O3 Sn1 Sr1 [Imma], Ru-on-Sn substitution, sublattice concentration 1/6 by PBEsol -> net spin magnetic moment per cell 2 Bohr magnetons, largest atomic spin magnetic moment 1.185 Bohr magnetons